DFT results

Task: estimate the DFT-r2SCAN result for an O atom (of a hydroxyl; neighbours Ga at 1.85 Å (which has 4 O), In at 2.27 Å (6 O), In at 2.40 Å (6 O); H at 0.977 Å; 0.98 Å from the defect) at interstitial H (charge -1; as a hydroxyl; nearest metals Ga at 2.3 Å, In at 2.6 Å, In at 2.8 Å, Ga at 3.0 Å and In at 3.3 Å) in amorphous In-Ga oxide (In:Ga = 3:1) (remark: such values missed their lab check; a learned potential made the glass; the structure isn't a minimum in HSE06; it may ionize in a larger cell; metals trap two of the electrons, and in HSE06 such forms are almost never as stable as charge +1; includes a lasting rearrangement of the glass).
Answer: oxygen-17 quadrupolar coupling C_Q -5.21 MHz and quadrupole asymmetry parameter η 0.73

Task: estimate the DFT-HSE06 result for the Hf-Zr pair (Hf_Al–Zr_Al) in wurtzite aluminium nitride (charge -1, spin 1/2, about Cs symmetry, nucleus: Al with 4 N at 1.88 to 1.90 Å, 5.41 Å from the atom with the most spin, mean of 2 alike) (remark: the isotropic part lacks core polarization).
Answer: aluminum-27 A-tensor principal value closest to zero 7.46 MHz, intermediate-magnitude principal value of the ²⁷Al hyperfine tensor 7.49 MHz and largest-magnitude principal component of A(²⁷Al) 8.94 MHz

Task: estimate the DFT-r2SCAN result for the S-vacancy pair (S_O–V_O) in monoclinic hafnium(IV) oxide in P21/c (3-fold Hf-coordinated O site (mean distance 2.08 Å) and 3-fold Hf-coordinated O site (mean distance 2.08 Å), total magnetic moment 1 μB for q = +1 and 0 μB for q = 0, metastable configuration for q = 0) (remark: such barriers missed their lab check, and real ones can be far lower).
Answer: classical thermal barrier for electron capture from the 1D configuration-coordinate model, starting charge state +1 0.00 eV and Marcus activation energy for electron capture by the defect in charge state +1 0.00 eV

Q: What does r²SCAN+rVV10 give for Hf0.75Zr0.25O2:Ca (Pca2₁, 3.12% cation-site substitution, 1.56% of O sites vacant for charge balance) (stress-free, single Hf23Zr8CaO63 special quasirandom structure, collective polarization reversal through the nonpolar tetragonal intermediate)?
A: The transition-state volume per cation is 33.49 Å^3 and the theoretical VBM–CBM gap (at the transition state) is 4.38 eV.

Task: estimate the r²SCAN with half a core hole result for an O atom (neighbours Zn at 1.92 Å (which has 4 O), Zn at 1.92 Å (4 O), Zn at 1.96 Å (4 O), In at 2.15 Å (6 O); 2.64 Å from the defect) at an O vacancy (charge +2; the missing O was bonded to 1 Ga and 2 Zn; nearest metals Zn at 2.3 Å, Zn at 2.4 Å, Ga at 2.5 Å, Zn at 2.9 Å and Ga at 3.0 Å) in amorphous In-Ga-Zn oxide (In:Ga:Zn = 1:3:6) (remark: such values missed their lab check; a learned potential made the glass).
Answer: oxygen K-edge absorption threshold shift ΔE relative to the same atom in the absence of the defect -0.22 eV and defect-induced shift of the same atom's O K-edge absorption centroid -0.05 eV

Q: What does optB86b-vdW on r²SCAN geometries give for Bi on N's site in TaN in P-62m (remark: not checked against measurements; may not be converged with the cell's size)?
A: The solution energy of Bi relative to bulk Bi and N2 is 12.81 eV.

Task: estimate the ωB97X-D3(BJ) result for the ligand redistribution GeCl4(g) + Ga(CH3)3(g) → GeCl3CH3(g) + Ga(CH3)2Cl(g).
Answer: R_Ge–Cl (reacting bond in reactant 1) 2.11 angstrom, MBO(Ge–Cl) for the reacting bond in the first reactant 1.12, Ge partial charge in the first reactant (Hirshfeld scheme) 0.42 e, bond distance d(Ga–C) (reactant 2, reacting bond) 1.97 angstrom, BO_Mayer(Ga–C) of the reacting bond in reactant 2 1.03 and Hirshfeld atomic charge q(Ga) in the second reactant 0.52 e

Task: estimate the LAK on r²SCAN geometries result for a Zn atom (bonded to 4 O; 3.48 Å from the defect) at an O vacancy holding one H (charge +1; as H on metal; the missing O was bonded to 2 In and 2 Zn; nearest metals Zn at 2.0 Å, Zn at 2.0 Å, In at 2.2 Å, In at 2.9 Å and Zn at 3.2 Å) in amorphous indium-zinc oxide (1:5 In:Zn) (remark: such values missed their lab check; a learned potential made the glass).
Answer: electric quadrupole interaction constant C_Q(⁶⁷Zn) -15.1 MHz

Q: What does HSE06 band edges on the r²SCAN+rVV10 line-up give for a zero-bias MIM junction of FE HfO2(001) (Pca2_1) with Mo(110) on both sides (8 cation planes thick, bcc Mo strained to fit the film, abrupt single-domain model, polarization counted from cubic fluorite, with 1 O added for each outermost cation at its top interface, polarized away from the top interface) (remark: this method missed its lab check)?
A: The Schottky barrier for electrons Φ_Bn (P away from the contact) is 2.75 eV, the electron barrier Φ_e at the interface with positive bound polarization charge is 2.74 eV, the hole Schottky barrier height with polarization pointing away from the interface is 3.38 eV and the hole SBH at the interface on the head side of the polarization vector is 3.39 eV.

Task: estimate the harmonic transition-state theory on RPBE//rev-vdW-DF2 result for CH3OH* → CH2OH* + H* on Ru(0001) already carrying 2.0 × 10¹⁴ CH2CHCHCH2/cm² (simulation cell of 1.02 nm² in the surface plane).
Answer: 300 °C reverse rate constant per site at unit coverages, log10(k/s⁻¹) 5.8

Q: What does B3LYP-D4/C-PCM give for transition state 2 of the aqueous-phase TiF3-OTi(OH)3 + HF reaction (Ti–O scission, cluster model of TiO2) (3 further explicit waters, etchant at 1 mol/L, a path on which the metal first binds the new group; at this point: H transfer)?
A: The Ti(central)–O(leaving) bond length is 2.039 angstrom and the absolute value of the imaginary frequency is 730 cm⁻¹.

Task: estimate the RPBE on rescaled r²SCAN geometries result for a free-standing 1.23 nm thick (100) film of Ni2Si in Pnma (30 atomic layers, both faces Ni-terminated and cut 0.63 Å above the next Ni layer, 300 K, current along [010]) (remark: not checked against measurements).
Answer: ballistic-limit G/W (chemical potential shift Δμ = -0.2 eV) 10.6 G₀/nm, ballistic-limit G/W (chemical potential shift Δμ = -0.1 eV) 10.2 G₀/nm, ballistic-limit G/W (chemical potential shift Δμ = +0.1 eV) 6.79 G₀/nm and ballistic-limit G/W (chemical potential shift Δμ = +0.2 eV) 6.62 G₀/nm

Task: estimate the ωB97X-D3(BJ) result for the homogeneous gas-phase protolytic reaction between Ga(CH3O)2(CH3) and CH3OH producing Ga(CH3O)3 and CH4.
Answer: 298 K reaction entropy at 1 bar -25.4 J/(mol K) and ZPE contribution to the enthalpy of reaction -2.2 kJ/mol

Q: What does LC-ωPBE-D3(BJ)/SMD//B3LYP-D4 give for Si–C bond cleavage of Si(OH)2F–CH2SiH3, a SiC/SiCO cluster model, by two HF in aqueous solution (3 additional explicit water molecules, 1 M preassociated etchant, associative pathway) (remark: this method missed its lab check; the change with temperature is unreliable; B3LYP-D4 and ωB97M-V disagree, so the saddle may be misplaced)?
A: The common logarithm of the transition-state theory (TST) rate per bond per second with 1 molar pre-associated etchant at 80 °C is -10.2.

Q: What does ωB97X-D3(BJ) give for the reactant complex of the gas-phase protolysis Cu(iPr-amd) + (CH3)3CNH2 → Cu((CH3)3CNH) + HiPr-amd (singlet; HiPr-amd: N,N'-diisopropylacetamidine, iPr-amd: N,N'-diisopropylacetamidinate)?
A: The entropy with respect to the infinitely separated reactants (298 K, 1 bar) is -190.5 J/(mol K) and the total Hirshfeld charge of the reactant 1 fragment is -0.18 e.

Q: What does DFT-PBEsol give for the band of the O-H stretch of OH bonded to Si (one mode per cell) at the reacting site after the step O-SiMe3* + BCl3 → O-BCl2* + SiMe3Cl (earlier: SiMe3(NMe2) binds at O-H and loses NMe2 as HNMe2) on α-cristobalite SiO2(101) with 4.9 single silanols per nm² (1.6 nm² cell) (remark: not checked against measurements; the product may have lower forms; rough, from few k-points)?
A: The absolute IR intensity A per cell (E ∥ surface, both directions summed) is 160 km/mol.